PBEsol+D3 gives ordered Hg0.2Mg0.8S (I-4) (+4.5% uniaxial strain along [110], other dimensions held) a calculated smallest direct gap of 2.209 eV.